r2SCAN+rVV10 gives a (1 0 0)-oriented orthorhombic Li2SiO3 surface (Cmc21) a surface energy per unit area of 0.81 J/m^2.

r2SCAN+rVV10 gives a (1 1 2)-oriented tetragonal TaXe8I7F56 surface (I4) a surface energy per unit area of 0.17 J/m^2.

r2SCAN meta-GGA gives a (11-23)-oriented rhombohedral Ru4AlGe3 surface (R3) a surface energy per unit area of 1.98 J/m^2.

r2SCAN meta-GGA predicts that the (11-23) surface of Sc2Ni3Ir (R-3m) (no spin) has a surface energy per unit area of 2.11 J/m^2.

r2SCAN meta-GGA predicts that a (0 0 1)-oriented orthorhombic ScMoGe surface (Pnma) has a surface energy per unit area of 2.12 J/m^2.

r2SCAN meta-GGA gives a (1 0 1)-oriented tetragonal CuAlTe2 surface (I-42d) a surface energy per unit area of 0.43 J/m^2.

r2SCAN meta-GGA gives a (1 1 0)-oriented triclinic PbMg7Sb8F40 surface (P1) a surface energy per unit area of 0.37 J/m^2.

r2SCAN meta-GGA gives a (0001)-oriented trigonal SrBi2O6 surface (P-31m) (remark: perhaps lowered by a distortion) a surface energy per unit area of 1.47 J/m^2.

r2SCAN+rVV10 gives a (2-1-13)-oriented rhombohedral Pt3CuAs8 surface (R-3) a surface energy per unit area of 1.45 J/m^2.

r2SCAN meta-GGA predicts that a (1 1 0)-oriented orthorhombic RuN2 surface (Pnnm) has a surface energy per unit area of 1.38 J/m^2.

r2SCAN meta-GGA predicts that a (0 0 1)-oriented orthorhombic Cs2Te3 surface (Cmc21) has a surface energy per unit area of 0.14 J/m^2.

r2SCAN+rVV10 gives a (0 1 0)-oriented orthorhombic RuNbO4 surface (Cmmm) a surface energy per unit area of 1.55 J/m^2.

r2SCAN meta-GGA predicts that a (1 3 0)-oriented orthorhombic Hf3PN surface (Cmcm) has a surface energy per unit area of 1.61 J/m^2.

r2SCAN meta-GGA gives a (01-12)-oriented rhombohedral MgCN2 surface (R-3m) a surface energy per unit area of 0.55 J/m^2.

r2SCAN meta-GGA predicts that the (10-14) surface of SrSc17B36 (R-3m) has a surface energy per unit area of 2.79 J/m^2.

r2SCAN meta-GGA gives a (1 0 1)-oriented triclinic AgCuZnSiTeS3 surface (P1) a surface energy per unit area of 0.42 J/m^2.

r2SCAN meta-GGA predicts that a (3 3 1)-oriented Heusler Pd2HfAl surface has a surface energy per unit area of 1.73 J/m^2.

r2SCAN meta-GGA gives a (2 1 1)-oriented tetragonal CuMg2InSe4 surface (I-42m) a surface energy per unit area of 0.59 J/m^2.

r2SCAN meta-GGA gives the (010) surface of Ba7PdW8O32 (P1) a surface energy per unit area of 0.41 J/m^2.

r2SCAN meta-GGA gives a (3 1 0)-oriented spinel Lu2CdSe4 surface a surface energy per unit area of 0.66 J/m^2.

r2SCAN meta-GGA predicts that a (1 0 0)-oriented cubic PbPtSe surface (P213) has a surface energy per unit area of 0.69 J/m^2.

r2SCAN+rVV10 gives a (0 0 1)-oriented tetragonal Bi2O2Se surface (I4/mmm) (remark: may be polar) a surface energy per unit area of 1.68 J/m^2.

r2SCAN meta-GGA predicts that a (0001)-oriented hexagonal Zr2TaB6 surface (P6/mmm) has a surface energy per unit area of 3.31 J/m^2.

r2SCAN+rVV10 predicts that the (312) surface of In4BiTe2 (I41/amd) has a surface energy per unit area of 0.37 J/m^2.

r2SCAN+rVV10 gives a (1 1 1)-oriented tetragonal CsSH surface (I4/m) a surface energy per unit area of 0.30 J/m^2.

r2SCAN meta-GGA predicts that a (1 0 0)-oriented monoclinic Zr2Cu surface (C2/m) has a surface energy per unit area of 1.90 J/m^2.

r2SCAN+D4 predicts that a (0001)-oriented trigonal PtSeS surface (P3m1) has a surface energy per unit area of 0.20 J/m^2.

r2SCAN meta-GGA predicts that a (11-22)-oriented hexagonal LaSiO3F surface (P-62c) has a surface energy per unit area of 1.03 J/m^2.

r2SCAN meta-GGA predicts that a (3 2 1)-oriented triclinic Cd7Al8SnSb8Te8 surface (P1) has a surface energy per unit area of 0.37 J/m^2.

r2SCAN meta-GGA gives the (211) surface of YNiC2 (Amm2) (no spin) a surface energy per unit area of 1.77 J/m^2.

r2SCAN+rVV10 predicts that the (001) surface of La2O (P4/mmm) has a surface energy per unit area of 0.94 J/m^2.

r2SCAN meta-GGA predicts that a (10-12)-oriented trigonal Fe3GaSi2 surface (P-3m1) (nonmagnetic calculation) has a surface energy per unit area of 2.09 J/m^2.